At the GGA-PBEsol level, a neutral C interstitial defect in SnPtTe4 (P2/m) (24-atom cell, from the pure elements) shows a formation energy of 3.81 eV.

At the GGA-PBE level, a thin film exposing the (110) face of Mo (molybdenum) (about 9 Å thick, with Ta for the outermost Mo) shows a mean distance to the nearest neighbour of 2.731 Å, a height between the outermost atoms of 6.744 Å and a distance from a replaced site to the nearest atom of the rest of the film of 2.761 Å.

According to GGA-PBE, TiNbCN(11-20) (R3m) (6.2 Å film) (remark: doubtful) has a density of states within about 0.2 eV of the Fermi level of 0.475 states/eV per atom.

According to GGA-PBE, a neutral Se-on-Te antisite (site 2 of 3) in a sheet of Sb4SeTe5 (20-atom cell) (remark: doubtful) has an ionization potential of 5.09 eV.

At the PBE0@PBE level, a sheet of Ge2TeSe (Pmc21) (3 layers) shows a calculated band gap of 1.36 eV.

According to AM05, a Si atom occupying a Sb lattice site (next to 4 Cu and 8 Ni) in Ni3Cu3Sb2 (P-4m2) (25% Si) has a density of states within about 0.4 eV of the Fermi level of 0.557 states/eV per atom.

According to r²SCAN, K8Se3S (Pm-3m) has a shear modulus (Hill average) of 8.92 GPa, a Young's modulus (Hill average) of 23.04 GPa, an energy of mixing from K2Se and K2S in the Fm-3m structure of 2.224 meV/atom, a Poisson's ratio (Hill average) of 0.291, a longitudinal speed of sound in a polycrystal of 3.717 km/s and a transverse speed of sound in a polycrystal of 2.019 km/s.

According to GGA-PBEsol, Y5Ru2(001) (C2/c) (7.1 Å film) has a mean distance to the nearest neighbour of 2.656 Å, a distance between the film's outermost nuclei of 5.866 Å and a shortest distance between two atoms of 2.558 Å.

At the HSE06@PBE level, Ag2CO3 (P21/m) shows a calculated band gap of 1.80 eV. When it is measured, the band gap is 2.5 eV (monoclinic).

At the r²SCAN level, delafossite PdCoO2 (R-3m) (remark: doubtful) shows a density of states within about 0.2 eV of the Fermi level of 0.115 states/eV per atom.

At the LDA level, the (10-10) surface of NiAs-type SnCu (P63/mmc) (7.3 Å film) (remark: doubtful) shows a density of states within about 0.2 eV of the Fermi level of 0.486 states/eV per atom.

According to r²SCAN, Mo substituting for Ta in Ta2O5 (Cmmm) (1 in 8) has a net spin moment of the cell of 1 μB.

According to GGA-PBEsol, a (100) film of TiSi2 (about 7 Å thick, with Ta for the outermost Ti) has a calculated band gap of 0.00 eV.

According to HSE06@PBE, InAlO3 (Cm) has a calculated band gap of 3.43 eV.

At the SevenNet-l3i5+D3(BJ) (machine-learned potential) level, a S atom occupying a Se lattice site (site 7 of 7) in BaGa4Se7 (BGSe) (Pc) (1 in 14) shows a substitution energy of -0.38 eV.

At the r²SCAN level, a Cs atom occupying a Ba lattice site in β-BaCu2S2 (1 in 5) shows a lattice constant a of 3.903 Å, a lattice constant c of 12.79 Å, a mean distance from the doped site to its 8 nearest neighbours of 3.363 Å and a change in volume per atom of 2.016 %.

At the HSE06@PBE level, a thin film exposing the (010) face of HfZrO4 (HZO) (about 10 Å thick (on the ordered crystal's own axes)) shows a calculated band gap of 5.13 eV.

At the GGA-PBEsol level, WMo(001) (P21/m) (20.5 Å film) shows a density of states within about 0.2 eV of the Fermi level of 0.653 states/eV per atom.

According to LDA, a nanosheet of BN (boron nitride) (P-6m2) (2 layers) (remark: doubtful) has an ionization potential of 6.13 eV.

According to EAM (force field), Fe2PtPd (Pmmm) has a bulk modulus of 187 GPa.

According to GGA-PBEsol, the (001) surface plane of ZnS (zinc sulphide) (P42/mnm) (11.4 Å film) has an ionization potential of 6.06 eV. As measured, ZnS (phase not stated) has an ionisation energy of 7.5 eV.

At the GGA-PBE level, LiNb2O5(010) (Pmmn) (18.2 Å film) shows a work function of 3.32 eV.

According to PBE+D3(BJ), Ga4AlP4As(100) (Imm2) (7.8 Å film) has an ionization potential of 5.40 eV.

According to GFN1-xTB (tight binding), an As atom occupying a Ge lattice site in Si3C2Ge (P3m1) (1 in 4) has a density of states within about 0.4 eV of the Fermi level of 0.224 states/eV per atom.